DFT results

1. non-crystalline InGaZnO4, O atom (bonded to 3 Ga; 2.53 Å from the defect) at interstitial H (charge +1; as a hydroxyl; nearest metals Ga at 2.6 Å, In at 2.6 Å, Zn at 2.6 Å, Zn at 2.9 Å and Ga at 3.2 Å): LAK on r2SCAN geometries (remark: such values missed their lab check; a learned potential made the glass; includes a lasting rearrangement of the glass) quadrupole coupling C_Q of ¹⁷O 5.78 MHz